Simulation summary

hybrid DFT (HSE06) predicts that H_i near the interfaces of the Hf0.5Zr0.5O2/SiO2/Si(001) stack (3.1 Å into the amorphous Hf0.5Zr0.5O2 from interface 2, the first interface of SiO2 with Hf0.5Zr0.5O2, bonded to 1 O at charge +1, bonded to 2 Hf + 1 Zr at charge -1) (remark: one site in one model) has a net spin magnetic moment in charge state -1 of 0.00 μ_B, a shortest bond length of the H atom, to Zr, charge state -1 of 1.844 Å and an IAO partial charge on H (charge state -1) of -0.17 e. DD-RSH-CAM gives the Ar interstitial (Ar_i) in orthorhombic Ta2Bi2SrO9 in #36 (remark: the carriers may be the host's own; a lower state may be missing; this method missed its lab check) a minimum stable charge q_min of 0.00 e. DFT (r2SCAN) predicts that wurtzite AlN co-doped with 25% Mg and 25% Hf on the cation sublattice, with the dopants forming complete columns along the c axis (lowest unconstrained ferroelectric switching pathway identified for 48 f.u., Al24Mg12Hf12N48 supercell, zero external stress) (remark: not checked against measurements) has a barrier height for polarization switching of 49.7 meV per formula unit. r²SCAN with a full core hole predicts that an O atom (neighbours Zn at 1.99 Å (which has 4 O), In at 2.10 Å (5 O), In at 2.15 Å (5 O)) in amorphous InZnO_x (In/Zn = 2/1) (quenched sample no. 1, free of defects, convolved with a 1 eV broadening function, energies calibrated on the observed peak of ZnO) (remark: such values missed their lab check; a learned potential made the glass) has an O K-edge XANES onset energy at σ = 0.25 Mb of 530.95 eV, an O K-edge XAS centroid (528–548 eV) of 538.25 eV, a photon energy of the 1st of 4 absorption maxima at the oxygen K edge of 532.6 eV, a position of the 2nd of 4 oxygen K-edge absorption peaks of 535.9 eV, an O K-edge photoabsorption peak location (no. 3 of 4) of 539.5 eV and a 4th peak energy in O K-XANES (of 4 peaks) of 546.6 eV. r²SCAN ΔSCF on r²SCAN+rVV10 geometries gives a C atom (bonded to 3 H and Si; one of 3 alike) of intact adsorbed SiMe3Cl on bare Cu(100) (coverage 0.99 per nm²) (remark: not checked against measurements) an initial-state part of the C 1s shift (relative to C bonded to 3 H and Si in gaseous SiMe3Cl, after adding the adsorbate-free surface's work function) of 0.88 eV. LC-ωPBE-D3(BJ)/SMD//B3LYP-D4 predicts that the aqueous cleavage of the Ge-Ge bond of Ge(OGeH3)3-GeH3 (a cluster model of germanium under its native oxide) by F⁻ (3 further explicit waters, etchant at 1 mol/L, associative path) (remark: this method missed its lab check) has a Gibbs free energy change from the separated reactants to the product complex at 25 °C of 27.3 kJ mol⁻¹. B3LYP-D4/C-PCM gives the third intermediate in the aqueous cleavage of the Si-N bond of Si(OH)F2-NHSiH3 (a cluster model of silicon nitride) by F⁻ with NH4⁺ (3 further explicit waters, etchant at 1 mol/L, its parts already together, associative path; at this point: adduct) a Si–N(leaving group) distance of 2.061 Å. HSE06 on r²SCAN geometries gives an H atom (neighbours Ga at 1.61 Å (which has 3 O); nearest O at 2.54 and 2.57 Å; H at 1.82 Å) at an O vacancy holding two H (charge +1; as two H on metals; the missing O was bonded to 2 Ga and 1 Zn; nearest metals Ga at 1.8 Å, Ga at 2.2 Å, Zn at 2.3 Å, Ga at 2.9 Å and Ga at 3.2 Å) in amorphous GaZnO_x (Ga/Zn = 5/1) (remark: a learned potential made the glass; the structure isn't a minimum in HSE06; this form is never the stable one in HSE06) a ¹H isotropic hyperfine coupling constant of 327 MHz, a ¹H hyperfine coupling tensor principal component (smallest in magnitude) of 322 MHz, an A_mid(¹H) (hyperfine principal value of intermediate magnitude) of 326 MHz and an A_max(¹H) (hyperfine principal value of largest magnitude) of 334 MHz.